Task: estimate the PBEsol on r²SCAN geometries result for Nb on Cu's site in amorphous Cu50Ta50 (mean over sites) (remark: not checked against measurements; a learned potential made the glass; only 2 sites gave a value).
Answer: substitution energy with bulk Nb and bulk Cu as reference states 0.60 eV

Q: What does BEEF-vdW on rescaled rev-vdW-DF2 geometries give for N-terminated ε-TaN(10-11) with Zr in place of one N atom in the top plane (Zr moves off-site on relaxation) (remark: the same calculation in rev-vdW-DF2 missed its lab check on pure metals)?
A: The E$_f$(Zr_N) with μ_Zr from bulk Zr and μ_N = E(NH$_3$, g) − 3/2 E(H$_2$) is 2.53 eV.

Task: estimate the RPBE on rescaled rev-vdW-DF2 geometries result for one In dopant at a first-layer Ru lattice site of the Ru(10-11) slab (remark: the same calculation in rev-vdW-DF2 missed its lab check on pure metals).
Answer: E$_{form}$(In_Ru) with respect to InH$_3$(g) − 3/2 H$_2$(g) and solid Ru -3.00 eV and ΔE$_{seg}$ (this site minus the equivalent site at 4.4 Å depth) -2.41 eV

Task: estimate the BEEF-vdW on rescaled rev-vdW-DF2 geometries result for Hf-substituted C54-TiSi$_2$(131) (one Ti site, 4.6 Å below the Si/Ti-terminated surface) (c > b > a cell setting) (remark: the same calculation in rev-vdW-DF2 missed its lab check on pure metals).
Answer: E$_{sub}$ (Hf replacing Ti, solid Hf and Ti as references) 0.38 eV

Q: What does BEEF-vdW on rescaled rev-vdW-DF2 geometries give for substitutional Nb on one Si site 1.5 Å below the Si-terminated IrSi(011) surface (lattice parameters b < a < c) (remark: the same calculation in rev-vdW-DF2 missed its lab check on pure metals; a whole plane shifted sideways, so it may depend on the slab's size)?
A: The E$_{sub}$ (Nb replacing Si, solid Nb and Si as references) is 1.30 eV.

Task: estimate the r2SCAN result for Li on Cu's site in amorphous Cu50Ta50 (mean over sites) (remark: not checked against measurements; a learned potential made the glass; only 2 sites gave a value).
Answer: substitution energy with bulk Li and bulk Cu as reference states 0.67 eV

Task: estimate the RPBE on rescaled rev-vdW-DF2 geometries result for In substituting for one Al atom in the top layer of Al/Ru-terminated RuAl(110) (remark: the same calculation in rev-vdW-DF2 missed its lab check on pure metals).
Answer: E$_{form}$(In_Al) with respect to InH$_3$(g) − 3/2 H$_2$(g) and solid Al -0.99 eV and ΔE$_{seg}$ (this site minus the equivalent site at 4.2 Å depth) -1.43 eV

Task: estimate the RPBE on r²SCAN geometries result for Au on Pd's site in amorphous Pd80Si20 (mean over sites) (remark: not checked against measurements; a learned potential made the glass).
Answer: substitution energy with bulk Au and bulk Pd as reference states 0.41 eV

Q: What does rev-vdW-DF2 give for Pt substituting for one Al atom in the outermost atomic layer of Al-terminated NiAl(100) (remark: this method missed its lab check on pure metals; the clean slab may be magnetic)?
A: The E$_{sub}$ (Pt replacing Al, solid Pt and Al as references) is -0.80 eV.

Task: estimate the BEEF-vdW on rescaled rev-vdW-DF2 geometries result for substitutional Pd replacing one Si atom in the outermost plane of the Si-terminated MnP-type RhSi(011) surface (lattice parameters b < a < c) (remark: the same calculation in rev-vdW-DF2 missed its lab check on pure metals).
Answer: E$_{sub}$ (Pd replacing Si, solid Pd and Si as references) 1.53 eV and ΔE$_{seg}$ (this site minus the equivalent site at 4.2 Å depth) -1.38 eV

Task: estimate the BEEF-vdW on rescaled rev-vdW-DF2 geometries result for Pt_Ni in NiSi(010) (Ni/Si-terminated, site depth 5.0 Å) (lattice parameters b < a < c) (remark: the same calculation in rev-vdW-DF2 missed its lab check on pure metals).
Answer: incorporation energy of Pt in place of Ni with respect to crystalline Pt and ferromagnetic crystalline Ni -0.13 eV

Task: estimate the BEEF-vdW on rescaled rev-vdW-DF2 geometries result for Sb in place of one Si atom 5.1 Å below the Si/Ti-terminated Ti5Si3(0001) surface (remark: the same calculation in rev-vdW-DF2 missed its lab check on pure metals).
Answer: E$_{form}$(Sb_Si) with respect to SbH$_3$(g) − 3/2 H$_2$(g) and solid Si -0.20 eV

Task: estimate the rev-vdW-DF2 result for the TiSi(210) slab with one Ag atom substituted at the Ti site 3.1 Å below its Si/Ti-terminated surface (lattice constants b < c < a) (remark: this method missed its lab check on pure metals).
Answer: E$_{sub}$ (Ag replacing Ti, solid Ag and Ti as references) 2.98 eV and ΔE$_{seg}$ (this site minus the equivalent site at 5.1 Å depth) -0.28 eV

Q: What does rev-vdW-DF2 give for Pd substituted for one Si atom 0.6 Å below the Si-terminated hexagonal MoSi$_2$(10-11) surface (remark: this method missed its lab check on pure metals)?
A: The E$_{sub}$ (Pd replacing Si, solid Pd and Si as references) is 0.39 eV and the ΔE$_{seg}$ (this site minus the equivalent site at 4.5 Å depth) is -0.92 eV.

Q: What does r2SCAN give for Ga-for-Zr substitution in amorphous ZrB$_2$ (sample mean, one value per site) (remark: not checked against measurements; a learned potential made the glass)?
A: The substitution energy with bulk Ga and bulk Zr as reference states is 2.70 eV.

Q: What does RPBE on rescaled rev-vdW-DF2 geometries give for In in place of one Co atom 3.8 Å below the Co/Si-terminated CoSi2(110) surface (remark: the same calculation in rev-vdW-DF2 missed its lab check on pure metals)?
A: The E$_f$(In_Co) vs. InH$_3$(g) − 3/2 H$_2$(g) and FM solid Co is 2.09 eV.

Task: estimate the rev-vdW-DF2 result for Zr in place of one Cu atom 1.2 Å below the Cu(110) surface (remark: this method missed its lab check on pure metals).
Answer: E$_{sub}$ (Zr replacing Cu, solid Zr and Cu as references) 0.10 eV and ΔE$_{seg}$ (this site minus the equivalent site at 3.7 Å depth) -0.34 eV

Q: What does RPBE on r²SCAN geometries give for Ga-for-W substitution in amorphous W$_{50}$Si$_{20}$N$_{30}$ (sample mean, one value per site) (remark: not checked against measurements; a learned potential made the glass; the glass settled further at some sites)?
A: The substitution energy with bulk Ga and bulk W as reference states is 0.98 eV.

Task: estimate the RPBE on rescaled rev-vdW-DF2 geometries result for one Ni atom filling a monovacancy 5.2 Å beneath the Mo(111) surface (remark: the same calculation in rev-vdW-DF2 missed its lab check on pure metals).
Answer: substitution energy relative to bulk Mo and ferromagnetic bulk Ni 0.99 eV

Task: estimate the RPBE on rescaled rev-vdW-DF2 geometries result for substitutional Ga on one Si site 0.4 Å below the Si-terminated ZrSi$_2$(021) surface (lattice parameters c < a < b) (remark: the same calculation in rev-vdW-DF2 missed its lab check on pure metals).
Answer: E$_{form}$(Ga_Si) with respect to GaH$_3$(g) − 3/2 H$_2$(g) and solid Si -1.08 eV and ΔE$_{seg}$ (this site minus the equivalent site at 5.3 Å depth) -0.18 eV

Q: What does RPBE on rescaled rev-vdW-DF2 geometries give for Zn in place of one N atom 2.1 Å below the TiN(100) surface (remark: the same calculation in rev-vdW-DF2 missed its lab check on pure metals)?
A: The E$_f$(Zn_N) with μ_Zn from bulk Zn and μ_N = E(NH$_3$, g) − 3/2 E(H$_2$) is 5.72 eV and the ΔE$_{seg}$ (this site minus the equivalent site at 4.3 Å depth) is -0.06 eV.

Q: What does RPBE on rescaled rev-vdW-DF2 geometries give for the CoAl(110) slab with one Ir atom substituted at the Co site 2.1 Å below its Al/Co-terminated surface (remark: the same calculation in rev-vdW-DF2 missed its lab check on pure metals)?
A: The incorporation energy of Ir in place of Co with respect to crystalline Ir and ferromagnetic crystalline Co is -0.67 eV and the ΔE$_{seg}$ (this site minus the equivalent site at 4.1 Å depth) is 0.00 eV.

Q: What does BEEF-vdW on rescaled rev-vdW-DF2 geometries give for substitutional Pd on one Si site 3.0 Å below the Si-terminated NiSi$_2$(111) surface (remark: the same calculation in rev-vdW-DF2 missed its lab check on pure metals)?
A: The E$_{sub}$ (Pd replacing Si, solid Pd and Si as references) is -0.34 eV and the ΔE$_{seg}$ (this site minus the equivalent site at 4.6 Å depth) is 0.16 eV.

Q: What does r2SCAN give for Zn-for-Ta substitution in amorphous Ta$_{50}$N$_{32}$O$_{18}$ (sample mean, one value per site) (remark: not checked against measurements; a learned potential made the glass)?
A: The substitution energy with bulk Zn and bulk Ta as reference states is 1.04 eV.

Q: What does RPBE on rescaled rev-vdW-DF2 geometries give for Pd_Mo in Mo$_3$Si(110) (Si-terminated, site depth 1.5 Å) (Pd moves off-site on relaxation) (remark: the same calculation in rev-vdW-DF2 missed its lab check on pure metals)?
A: The E$_{sub}$ (Pd replacing Mo, solid Pd and Mo as references) is 0.59 eV and the ΔE$_{seg}$ (this site minus the equivalent site at 4.1 Å depth) is -0.68 eV.

Q: What does PBEsol on r²SCAN geometries give for Zn-for-Ta substitution in amorphous Ir$_{45}$Ta$_{55}$ (sample mean, one value per site) (remark: not checked against measurements; a learned potential made the glass; only 2 sites gave a value)?
A: The substitution energy with bulk Zn and bulk Ta as reference states is 0.35 eV.

Task: estimate the r2SCAN result for P-for-Hf substitution in amorphous Hf$_{41}$Si$_{11}$N$_{48}$ (sample mean, one value per site) (remark: not checked against measurements; a learned potential made the glass).
Answer: substitution energy with bulk P and bulk Hf as reference states 2.97 eV

Q: What does r²SCAN+rVV10 on rescaled rev-vdW-DF2 geometries give for Sn substituting for one Ni atom 1.7 Å beneath the (100) surface of ferromagnetic Ni (remark: the same calculation in rev-vdW-DF2 missed its lab check on pure metals)?
A: The replacement energy of Ni by Sn, with α-Sn as the Sn source and ferromagnetic solid Ni as the Ni reservoir is 0.22 eV and the ΔE$_{seg}$ (this site minus the equivalent site at 5.2 Å depth) is 0.14 eV.

Q: What does rev-vdW-DF2 give for Nb_Co in CoSi(100) (Co/Si-terminated, site depth 4.3 Å) (remark: this method missed its lab check on pure metals; the clean slab may be magnetic)?
A: The incorporation energy of Nb in place of Co with respect to crystalline Nb and ferromagnetic crystalline Co is 2.48 eV.

Q: What does BEEF-vdW on rescaled rev-vdW-DF2 geometries give for one Zr dopant at a first-layer Al lattice site of the Al(111) slab (remark: the same calculation in rev-vdW-DF2 missed its lab check on pure metals)?
A: The E$_{sub}$ (Zr replacing Al, solid Zr and Al as references) is -0.88 eV and the ΔE$_{seg}$ (this site minus the equivalent site at 4.7 Å depth) is 0.44 eV.

Q: What does r2SCAN give for P-for-Zr substitution in amorphous Ru$_{50}$Zr$_{50}$ (sample mean, one value per site) (remark: not checked against measurements; a learned potential made the glass; only 1 site gave a value)?
A: The substitution energy with bulk P and bulk Zr as reference states is 0.19 eV.

Task: estimate the r²SCAN+rVV10 on rescaled rev-vdW-DF2 geometries result for Pd occupying a single Al vacancy 2.7 Å below the γ-TiAl(110) surface with Al termination (reference cell for Miller indices: 4 atoms) (remark: the same calculation in rev-vdW-DF2 missed its lab check on pure metals; the slab may have a lower magnetic state).
Answer: E$_{sub}$ (Pd replacing Al, solid Pd and Al as references) -0.31 eV and ΔE$_{seg}$ (this site minus the equivalent site at 5.5 Å depth) -0.11 eV